Calculated properties

Calculations on MgSn2O5 (space group Cmcm, orthorhombic) with HSE06 hybrid DFT yield a calculated min. direct gap of 3.82 eV and a calculated band gap including spin-orbit coupling of 3.65 eV.
With r2SCAN meta-GGA, we obtain for Au4Cd9 (space group I4/mmm) a volume per atom of 21.8 Å³ per atom.
With r2SCAN+rVV10, we obtain for LaSnBi(150) surface (space group Cmcm, orthorhombic) a work function φ of 3.87 eV.
Calculations on barium bromate (space group Fdd2, orthorhombic) with r2SCANh yield an enthalpy of formation of -0.71 eV per atom. As measured, Ba(BrO3)2 (phase not stated) has a formation enthalpy of -752.66 kJ/mol (298 K).
With r2SCAN meta-GGA, we obtain for the (101) surface of Y2Ge2O7 (space group P21/c) an E_surf of 1.13 J/m2.
With BSE on r2SCAN, we obtain for Sr2Hf7O16 (space group R-3) a linear dichroism in O K-edge XAS of 1.02 Mb and a Bethe-Salpeter exciton binding energy E_b of the first O 1s absorption peak of 0.9 eV.
With r2SCAN meta-GGA, we obtain for Sc6GeS3 (space group C2/m, monoclinic) a shear modulus of 47 GPa and a Young's modulus of 118 GPa.
With r2SCAN, from the optical spectrum, we obtain for HoFeCo (space group Imma) an intraband plasma frequency of 3.57 eV.
With r2SCAN meta-GGA, we obtain for Cd5OSe4 (space group I-4m2, tetragonal) a volume per atom of 25.6 Å³ per atom.
Calculations on NiWO4 (space group P2/c) with r2SCAN+U with the gap of HSE06, with independent particles yield a film k at 365 nm of 0.00 and a n_film(365 nm) of 2.57.
Calculations on Sr2Zn6Si3 (space group P-62m, hexagonal) with r2SCAN, for the best-conducting or the mean polarisation yield a photon energy for an interband contribution of 1 to the imaginary permittivity (light polarized along the best-conducting direction or polarization-averaged) of 0.40 eV.
Calculations on LiMn2Al8 (space group Cm) with r2SCAN meta-GGA yield a crystal density of 3.39 g/cm³, an energy above the lowest-energy combination of other phases of 40 meV atom⁻¹, a cohesive energy of 3.51 eV per atom and an electronic DOS g(E_F) of 0.44 per eV per atom.
Calculations on La3AsO (space group Pm-3m, cubic) with r2SCAN+rVV10 yield a net magnetization of 0.00 μB per atom.
With the Boltzmann equation for a metal (r2SCAN, scaled by Ziman's formula, with PBEsol's spin-orbit correction), we obtain for TaRhGa (space group P63/mmc, hexagonal) (spin-orbit: if heavy) a r2SCAN Ziman electron-phonon resistivity at 77 K, SOC-corrected where applicable of 4.68 μΩ·cm.
With Boltzmann equation in r2SCAN, we obtain for lithium antimonate (space group R-3, rhombohedral) a ratio of coherence conductivity κ_c to total lattice thermal conductivity κ_L at 300 K (BTE with the r2SCAN functional) of 5.12 %, a lattice thermal conductivity anisotropy κ_max/κ_min at 300 K (r2SCAN) of 3.62, a r2SCAN phonon thermal conductivity κ_ph in the direction of poorest heat conduction at 300 K of 3.43 W/(m K), a mean relative phonon linewidth at 300 K (r2SCAN) of 2.8 % and a lattice thermal conductivity (κ_xx + κ_yy + κ_zz)/3 at 300 K (r2SCAN, BTE) of 9.43 W/(m K).
With r2SCAN meta-GGA, we obtain for YPt2In (space group P63/mmc, hexagonal) a volume per atom of 20.2 Å³ per atom.